Q: What does r2SCAN+U give for orthorhombic KVO$_{2}$(SO$_{4}$) in No. 19?
A: The density ρ is 2.89 g/cm^3 and the formation energy with respect to competing phases is -4 meV per atom.

Task: estimate the optB86b-vdW result for monoclinic Ta$_{2}$Te$_{3}$ in No. 12.
Answer: density ρ 9.44 g/cm^3, formation energy with respect to competing phases -11 meV per atom and N(E$_{F}$) 0.48 per eV per atom

Q: What does PBEsol give for tetragonal La$_{4}$Bi$_{3}$Te in No. 139?
A: The density ρ is 7.86 g/cm^3, the formation energy with respect to competing phases is -2 meV per atom and the N(E$_{F}$) is 0.32 per eV per atom.

Q: What does r2SCAN+U give for tetragonal RaLaMn$_{2}$O$_{6}$ in No. 123?
A: The density ρ is 7.72 g/cm^3, the formation energy with respect to competing phases is 37 meV per atom and the N(E$_{F}$) is 0.10 per eV per atom.

Q: What does PBEsol give for CeNiTl in P-62m?
A: The density ρ is 10.87 g/cm^3 and the N(E$_{F}$) is 1.01 per eV per atom.

Task: estimate the r²SCAN result for perovskite DyVO$_{3}$.
Answer: density ρ 7.77 g/cm^3 and formation energy with respect to competing phases -50 meV per atom

Q: What does r²SCAN give for LaRh3Zn2 in P6/mmm?
A: The density ρ is 9.27 g/cm^3, the formation energy with respect to competing phases is 14 meV per atom and the N(E$_{F}$) is 0.50 per eV per atom.

Task: estimate the r²SCAN result for tetragonal RbBa$_{4}$Sb$_{3}$O in No. 140.
Answer: density ρ 4.99 g/cm^3, formation energy with respect to competing phases -29 meV per atom and atomization energy per atom 3.70 eV per atom

Task: estimate the r2SCAN+U result for monoclinic NaNiCo$_{3}$O$_{8}$ in No. 12.
Answer: density ρ 4.22 g/cm^3 and formation energy with respect to competing phases 51 meV per atom

Task: estimate the r²SCAN result for beta-V2N in P-31m.
Answer: density ρ 6.21 g/cm^3, formation energy with respect to competing phases -119 meV per atom, atomization energy per atom 5.80 eV per atom and N(E$_{F}$) 0.51 per eV per atom
Measurements on it find a density of 5.99 g/cm³ (hexagonal, theoretical density).

Task: estimate the r²SCAN result for tetragonal FePt$_{2}$ in No. 139.
Answer: density ρ 17.18 g/cm^3, formation energy with respect to competing phases 5 meV per atom, atomization energy per atom 5.65 eV per atom and N(E$_{F}$) 0.57 per eV per atom

Task: estimate the r²SCAN result for cubic CaTb$_{2}$S$_{4}$ in No. 227.
Answer: density ρ 4.23 g/cm^3 and formation energy with respect to competing phases 48 meV per atom